{"compound": "Cu_3/α-cristobalite SiO₂(101), Cl coverage 4.9 per nm²", "system": "most favorable lying-down configuration", "method": "r²SCAN+rVV10", "remark": "the flat form may be barely stable, or a saddle", "r_min(Cu-Cu) within the cluster [angstrom]": 2.27, "shortest interatomic distance to Cl in the surface [angstrom]": 2.42, "Q_Bader of the cluster [e]": 0.05, "net Hirshfeld spin moment of the cluster [μB]": 0.9, "metal–support adhesion energy of the whole cluster, with the free cluster held in its adsorbed shape (positive if bound) [eV]": 1.01}
{"compound": "5-atom Cu cluster on bare Si0.5Ge0.5(100), with buckled dimers (p(2×2))", "system": "most favorable lying-down configuration", "method": "r²SCAN+rVV10", "r_min(Cu-Cu) within the cluster [angstrom]": 2.39, "shortest interatomic distance to Si in the surface [angstrom]": 2.28, "Q_Bader of the cluster [e]": 0.22, "net Hirshfeld spin moment of the cluster [μB]": 0.0, "metal–support adhesion energy of the whole cluster, with the free cluster held in its adsorbed shape (positive if bound) [eV]": 9.61}
{"compound": "adsorbed copper cluster of 2 atoms on clean GaN(101̄0)", "system": "most favorable lying-down configuration", "method": "r²SCAN+rVV10", "remark": "the flat form isn't level", "r_min(Cu-Cu) within the cluster [angstrom]": 2.26, "shortest interatomic distance to N in the surface [angstrom]": 1.89, "Q_Bader of the cluster [e]": 0.22, "net Hirshfeld spin moment of the cluster [μB]": 0.0, "metal–support adhesion energy of the whole cluster, with the free cluster held in its adsorbed shape (positive if bound) [eV]": 3.53}
{"compound": "copper cluster (n = 3) on a graphene support", "system": "most favorable lying-down configuration", "method": "r²SCAN+rVV10", "r_min(Cu-Cu) within the cluster [angstrom]": 2.34, "shortest interatomic distance to C in the surface [angstrom]": 2.24, "Q_Bader of the cluster [e]": 0.75, "net Hirshfeld spin moment of the cluster [μB]": 0.0, "metal–support adhesion energy of the whole cluster, with the free cluster held in its adsorbed shape (positive if bound) [eV]": 1.11}
{"compound": "4-atom copper cluster on an unsupported MoS₂ monolayer with one out of 16 upper-layer S atoms missing", "system": "most stable 3D or vertical isomer", "method": "r²SCAN+rVV10", "r_min(Cu-Cu) within the cluster [angstrom]": 2.35, "shortest interatomic distance to S in the surface [angstrom]": 2.29, "Q_Bader of the cluster [e]": 0.85, "net Hirshfeld spin moment of the cluster [μB]": 0.0, "metal–support adhesion energy of the whole cluster, with the free cluster held in its adsorbed shape (positive if bound) [eV]": 6.40}
{"compound": "Cu3 cluster adsorbed on the clean (1̄11) surface of monoclinic HfO₂", "system": "most stable 3D or vertical isomer", "method": "r²SCAN+rVV10", "remark": "the heaped form may be barely stable, or a saddle", "r_min(Cu-Cu) within the cluster [angstrom]": 2.29, "shortest interatomic distance to O in the surface [angstrom]": 1.95, "Q_Bader of the cluster [e]": 0.13, "net Hirshfeld spin moment of the cluster [μB]": 0.6, "metal–support adhesion energy of the whole cluster, with the free cluster held in its adsorbed shape (positive if bound) [eV]": 3.10}
{"compound": "Cu_6/β-Mo₂N(001) (bare surface)", "system": "most stable 3D or vertical isomer", "method": "GGA-PBEsol", "remark": "the heaped form may be barely stable, or a saddle", "r_min(Cu-Cu) within the cluster [angstrom]": 2.32, "shortest interatomic distance to N in the surface [angstrom]": 1.94, "Q_Bader of the cluster [e]": -0.38, "net Hirshfeld spin moment of the cluster [μB]": 0.0, "metal–support adhesion energy of the whole cluster, with the free cluster held in its adsorbed shape (positive if bound) [eV]": 9.66}
{"compound": "6-atom copper cluster on the bare (110) surface of rutile TiO₂", "system": "most stable 3D or vertical isomer", "method": "r²SCAN+rVV10", "remark": "depends on the slab's thickness", "r_min(Cu-Cu) within the cluster [angstrom]": 2.32, "shortest interatomic distance to O in the surface [angstrom]": 1.97, "Q_Bader of the cluster [e]": 1.61, "net Hirshfeld spin moment of the cluster [μB]": 0.0, "metal–support adhesion energy of the whole cluster, with the free cluster held in its adsorbed shape (positive if bound) [eV]": 6.39}
{"compound": "Cu_5/β-Si₃N₄(0001) (bare surface)", "system": "most favorable lying-down configuration", "method": "r²SCAN+rVV10", "remark": "the surface is metastable, as it has a lower form", "r_min(Cu-Cu) within the cluster [angstrom]": 2.34, "shortest interatomic distance to N in the surface [angstrom]": 1.91, "Q_Bader of the cluster [e]": 1.21, "net Hirshfeld spin moment of the cluster [μB]": 0.7, "metal–support adhesion energy of the whole cluster, with the free cluster held in its adsorbed shape (positive if bound) [eV]": 11.81}
{"compound": "supported Cu_6 cluster on SiC(0001) (4H polytype, one terminal H on every top Si site)", "system": "most favorable lying-down configuration", "method": "r²SCAN+rVV10", "r_min(Cu-Cu) within the cluster [angstrom]": 2.34, "shortest interatomic distance to H in the surface [angstrom]": 1.59, "Q_Bader of the cluster [e]": 0.02, "net Hirshfeld spin moment of the cluster [μB]": 0.0, "metal–support adhesion energy of the whole cluster, with the free cluster held in its adsorbed shape (positive if bound) [eV]": 1.58}
{"compound": "Cu_5 cluster on an h-BN monolayer", "system": "most favorable lying-down configuration", "method": "r²SCAN+rVV10", "remark": "the flat form may be barely stable, or a saddle; the flat form isn't level", "r_min(Cu-Cu) within the cluster [angstrom]": 2.30, "shortest interatomic distance to N in the surface [angstrom]": 2.19, "Q_Bader of the cluster [e]": 0.06, "net Hirshfeld spin moment of the cluster [μB]": 0.9, "metal–support adhesion energy of the whole cluster, with the free cluster held in its adsorbed shape (positive if bound) [eV]": 1.32}
{"compound": "cluster of 4 Cu atoms on the clean Ta termination of θ-TaN(0001)", "system": "most stable 3D or vertical isomer", "method": "GGA-PBEsol", "r_min(Cu-Cu) within the cluster [angstrom]": 2.38, "shortest interatomic distance to Ta in the surface [angstrom]": 2.53, "Q_Bader of the cluster [e]": -1.13, "net Hirshfeld spin moment of the cluster [μB]": 0.0, "metal–support adhesion energy of the whole cluster, with the free cluster held in its adsorbed shape (positive if bound) [eV]": 9.72}
{"compound": "a 3-atom Cu cluster on bare MgO(100)", "system": "lowest heaped or upright form", "method": "r²SCAN+rVV10", "r_min(Cu-Cu) within the cluster [angstrom]": 2.25, "shortest interatomic distance to O in the surface [angstrom]": 1.95, "Q_Bader of the cluster [e]": -0.25, "net Hirshfeld spin moment of the cluster [μB]": 0.7, "metal–support adhesion energy of the whole cluster, with the free cluster held in its adsorbed shape (positive if bound) [eV]": 2.61}
{"compound": "4-atom copper cluster supported on monolayer SnS₂ in the 1T phase", "system": "most favorable lying-down configuration", "method": "r²SCAN+rVV10", "remark": "the flat form isn't level", "r_min(Cu-Cu) within the cluster [angstrom]": 2.30, "shortest interatomic distance to S in the surface [angstrom]": 2.16, "Q_Bader of the cluster [e]": 1.04, "net Hirshfeld spin moment of the cluster [μB]": 0.0, "metal–support adhesion energy of the whole cluster, with the free cluster held in its adsorbed shape (positive if bound) [eV]": 5.20}
{"compound": "3-atom Cu nanocluster on the Si(100)-(2×1) surface whose dimer atoms are each terminated by one Cl", "system": "most stable 3D or vertical isomer", "method": "r²SCAN+rVV10", "remark": "an atom lies within the surface", "r_min(Cu-Cu) within the cluster [angstrom]": 2.35, "shortest interatomic distance to Cl in the surface [angstrom]": 2.23, "Q_Bader of the cluster [e]": 0.14, "net Hirshfeld spin moment of the cluster [μB]": 0.2, "metal–support adhesion energy of the whole cluster, with the free cluster held in its adsorbed shape (positive if bound) [eV]": 4.04}
{"compound": "adsorbed copper cluster of 6 atoms on clean InP(110)", "system": "most stable 3D or vertical isomer", "method": "r²SCAN+rVV10", "remark": "may include a change of the surface itself; an atom lies within the surface", "r_min(Cu-Cu) within the cluster [angstrom]": 2.30, "shortest interatomic distance to P in the surface [angstrom]": 2.16, "Q_Bader of the cluster [e]": 0.50, "net Hirshfeld spin moment of the cluster [μB]": 0.0, "metal–support adhesion energy of the whole cluster, with the free cluster held in its adsorbed shape (positive if bound) [eV]": 9.90}